clean W(110) vs. amorphous SiO$_{2}$ with 4.1 OH/nm², initial uptake of HfCl4 after the inhibitor bis(dimethylamino)dimethylsilane (100 Pa; a layer with a one-molecule gap in each cell wherever it stays), precursor partial pressure 10 Pa by transition-state theory on optB88-vdW//r2SCAN+rVV10 (no better than guessing on published processes) (remark: r2SCAN+rVV10 missed its lab check on sticking probabilities; first steps on ideal surfaces, not a film's selectivity; one patch of a glass that a learned potential made; the slab has a lower form; this approach missed its lab check on selectivity; uptake on SiO2 may be too high; uptake on W(110) may be too high) → log10[uptake rate on W(110) / uptake rate on SiO$_{2}$] at 150 °C 0.1, log10[uptake rate on W(110) / uptake rate on SiO$_{2}$] at 250 °C 0.5, log10[uptake rate on W(110) / uptake rate on SiO$_{2}$] at 350 °C 1.0